| formula | space group | system | functional | remark | result |
|---|---|---|---|---|---|
| Mn₆Sn₆Tm | P6/mmm, No. 191 | - | r2SCAN+DMFT at 600 K with a fixed double counting, paramagnetic, with an assumed rate for phonons | - | ρ(T = 600 K) calculated within DMFT 228 uOhm cm |
| Fe5Pd7 | P4/mmm | double counting: fixed, bands: r2scan, kelvin: 600 | r2SCAN+DMFT at 600 K with a fixed double counting, paramagnetic, with an assumed rate for phonons | - | ρ(T = 600 K) calculated within DMFT 105 uOhm cm; S (DMFT, 600 K) -9.7 μV K⁻¹ |
| CaGeMn | P4/nmm, No. 129 | - | r2SCAN+DMFT at 600 K with a fixed double counting, paramagnetic, with an assumed rate for phonons | - | ρ(T = 600 K) calculated within DMFT 712 uOhm cm; S (DMFT, 600 K) 1.4 μV K⁻¹ |
| MgMn6Sn6 | P6/mmm | - | r2SCAN+DMFT at 600 K with a fixed double counting, paramagnetic, with an assumed rate for phonons | - | ρ(T = 600 K) calculated within DMFT 213 uOhm cm; DMFT thermopower in the paramagnetic state at 600 K -3 μV K⁻¹ |
| Fe₇Ir | Im-3m, No. 229 | - | r2SCAN+DMFT at 600 K with a fixed double counting, paramagnetic, with an assumed rate for phonons | - | ρ(T = 600 K) calculated within DMFT 69 uOhm cm; S (DMFT, 600 K) 3.3 μV K⁻¹ |
| MnSn2 | I4/mcm | - | r2SCAN+DMFT at 600 K with a fixed double counting, paramagnetic, with an assumed rate for phonons | - | ρ(T = 600 K) calculated within DMFT 111 uOhm cm |
| Mn₃Os₁₃ | Amm2, No. 38 | - | r2SCAN+DMFT at 600 K with a fixed double counting, paramagnetic, with an assumed rate for phonons | with mostly assumed scattering | ρ(T = 600 K) calculated within DMFT 15 uOhm cm |
| G-phase Mn₆Ni₁₆Si₇ | - | - | r2SCAN+DMFT at 600 K with a fixed double counting, paramagnetic, with an assumed rate for phonons | - | ρ(T = 600 K) calculated within DMFT 139 uOhm cm; DMFT thermopower in the paramagnetic state at 600 K 4 μV K⁻¹ |
| FeMn₂Sn₃ | Cmmm, No. 65 | - | r2SCAN+DMFT at 600 K with a fixed double counting, paramagnetic, with an assumed rate for phonons | - | ρ(T = 600 K) calculated within DMFT 225 uOhm cm; S (DMFT, 600 K) -11.4 μV K⁻¹ |
| CFe₃Zn | R-3m, No. 166 | - | r2SCAN+DMFT at 600 K with a fixed double counting, paramagnetic, with an assumed rate for phonons | - | ρ(T = 600 K) calculated within DMFT 137 uOhm cm; S (DMFT, 600 K) -0.6 μV K⁻¹ |
| HfMn2 | P63/mmc | - | r2SCAN+DMFT at 600 K with a fixed double counting, paramagnetic, with an assumed rate for phonons | - | ρ(T = 600 K) calculated within DMFT 110 uOhm cm |
| CoMn₈ | I4/mmm, No. 139 | - | r2SCAN+DMFT at 600 K with a fixed double counting, paramagnetic, with an assumed rate for phonons | - | ρ(T = 600 K) calculated within DMFT 123 uOhm cm; S (DMFT, 600 K) -6.6 μV K⁻¹ |